{"formula": "CH2OH* → HCHO* + H* on Ru(0001)", "xc": "harmonic transition-state theory on rev-vdW-DF2", "remark": "this method missed its lab check on barriers", "log10(k_f/s⁻¹) at 200 °C": 7.8, "log10(k_f/s⁻¹) at 300 °C": 8.8, "log10(k_f/s⁻¹) at 400 °C": 9.5, "base-10 logarithm of the per-site reverse rate constant in s⁻¹ at 300 °C and unit coverages": 3.9}
{"formula": "the reaction CNH* → CN* + H* on N/Ti-terminated TiN(100)", "xc": "harmonic transition-state theory on RPBE//rev-vdW-DF2", "log10(k_f/s⁻¹) at 200 °C": 11.3, "log10(k_f/s⁻¹) at 300 °C": 12.0, "log10(k_f/s⁻¹) at 400 °C": 12.5, "base-10 logarithm of the per-site reverse rate constant in s⁻¹ at 300 °C and unit coverages": 5.7}
{"formula": "the reaction Rh(CO)* → Rh* + CO* on Rh(111)", "xc": "harmonic transition-state theory on rev-vdW-DF2", "remark": "this method missed its lab check on barriers", "log10(k_f/s⁻¹) at 200 °C": 9.2, "log10(k_f/s⁻¹) at 300 °C": 9.9, "log10(k_f/s⁻¹) at 400 °C": 10.3, "base-10 logarithm of the per-site reverse rate constant in s⁻¹ at 300 °C and unit coverages": 11.1}
{"formula": "the reaction CH3CHOH* → CH2CHOH* + H* on Ir(111)", "xc": "harmonic transition-state theory on RPBE//rev-vdW-DF2", "log10(k_f/s⁻¹) at 200 °C": 5.6, "log10(k_f/s⁻¹) at 300 °C": 6.9, "log10(k_f/s⁻¹) at 400 °C": 7.7, "base-10 logarithm of the per-site reverse rate constant in s⁻¹ at 300 °C and unit coverages": 6.5}
{"formula": "elementary step Al(C2H5)3* + Ti(CH3)Cl3* → Al(C2H5)3Cl* + Ti(CH3)Cl2* on the Al-terminated (110) surface of γ-TiAl", "xc": "harmonic transition-state theory on rev-vdW-DF2", "remark": "this method missed its lab check on barriers; the saddle is only one stage's, and another may be higher; DFT didn't follow the whole path", "log10 of the forward rate coefficient in s⁻¹ per surface site at 200 °C, for unit coverages of the reactants": 6.8, "log10 of the forward rate coefficient in s⁻¹ per surface site at 300 °C, for unit coverages of the reactants": 8.1, "log10 of the forward rate coefficient in s⁻¹ per surface site at 400 °C, for unit coverages of the reactants": 9.1, "base-10 logarithm of the per-site reverse rate constant in s⁻¹ at 300 °C and unit coverages": 10.8}
{"formula": "hydrogen transfer from adsorbed CH4 to the N-terminated ε-TaN(10-11) surface to form adsorbed CH3", "xc": "harmonic transition-state theory on rev-vdW-DF2", "remark": "this method missed its lab check on barriers", "log10(k_f/s⁻¹) at 200 °C": 10.0, "log10(k_f/s⁻¹) at 300 °C": 10.4, "log10(k_f/s⁻¹) at 400 °C": 10.7, "base-10 logarithm of the per-site reverse rate constant in s⁻¹ at 300 °C and unit coverages": 3.0, "reactive sticking coefficient at 300 °C (log10)": -0.5}
{"formula": "the reaction CHC* → C2* + H* on Co/Si-terminated CoSi2(110)", "xc": "harmonic transition-state theory on RPBE//rev-vdW-DF2", "log10(k_f/s⁻¹) at 200 °C": 0.7, "log10(k_f/s⁻¹) at 300 °C": 2.9, "log10(k_f/s⁻¹) at 400 °C": 4.5, "base-10 logarithm of the per-site reverse rate constant in s⁻¹ at 300 °C and unit coverages": 6.4}
{"formula": "*Mo(C2H5)F4 + *H → *MoF4 + *C2H6 on Mo(110)", "xc": "harmonic transition-state theory on r²SCAN+rVV10//rev-vdW-DF2", "remark": "the same calculation in rev-vdW-DF2 missed its lab check on barriers", "log10 of the forward rate coefficient in s⁻¹ per surface site at 200 °C, for unit coverages of the reactants": 0.2, "log10 of the forward rate coefficient in s⁻¹ per surface site at 300 °C, for unit coverages of the reactants": 2.4, "log10 of the forward rate coefficient in s⁻¹ per surface site at 400 °C, for unit coverages of the reactants": 4.0, "base-10 logarithm of the per-site reverse rate constant in s⁻¹ at 300 °C and unit coverages": 1.9}